Simulation summary

* TaWNbSi6 (space group #107): PET-OMat-S (machine-learned potential) (remark: without LO-TO splitting) top zone-centre optical mode 402 cm-1
* Ga4As3Sb (space group #38), in the Ga4P3Sb lattice: GFN1-xTB (tight binding) (remark: without LO-TO splitting) top zone-centre optical mode 246 cm-1
* B32 AlLi: DFT-LDA (remark: without LO-TO splitting) top zone-centre optical mode 398 cm-1
* In6PAs5 (space group #156), (0001) plane strained biaxially by +2.4%, remaining dimensions unchanged: PET-OMAD-S (machine-learned potential) (remark: without LO-TO splitting) top zone-centre optical mode 298 cm-1
* YScInN3 (space group P3m1): PET-MAD-S 1.6 (machine-learned potential) (remark: without LO-TO splitting) top zone-centre optical mode 611 cm-1
* GeS, sheet: GGA-PBE (remark: without LO-TO splitting) top zone-centre optical mode 334 cm-1
* CaGa2P2 (space group P63/mmc): PET-OMAD-S (machine-learned potential) (remark: without LO-TO splitting) top zone-centre optical mode 308 cm-1
* VH2 (space group #225), in the TiH2 lattice: r²SCAN (remark: doubtful; without LO-TO splitting) top zone-centre optical mode 1244 cm-1
* zinc-blende AlP (space group F-43m), -1.5% uniaxial strain along [110]: r2SCAN+D3(BJ) (remark: without LO-TO splitting) top zone-centre optical mode 450 cm-1 [lab value: unstrained AlP (F-43m): zone-centre TO phonon = 440 cm⁻¹ (300 K)]
* CaSrZr2O6 (space group Amm2): MACE-MPA-0 (machine-learned potential) (remark: without LO-TO splitting) top zone-centre optical mode 776 cm-1
* pyrite-type CdSe2: GGA-PBEsol (remark: without LO-TO splitting) top zone-centre optical mode 264 cm-1
* ZrTe2 (space group #164), biaxially strained by +1% in the (0001) plane: PBE+D3(BJ) (remark: without LO-TO splitting) top zone-centre optical mode 221 cm-1